## hydroxylated α-cristobalite SiO2(101) (single silanols, 4.9 OH/nm²), band of the bend of OH bonded to Si (mixed with the Si-O stretch of OH bonded to Si; motion of the slab's own bonds; 3 modes per cell) at the reacting site before the step O-H* + Si(nPr)(OMe)3 → O-Si(OMe)3* + C3H8, in-plane cell area of 1.6 nm²
r2SCAN+rVV10 results
proportion of the band due to the named motion: 62 %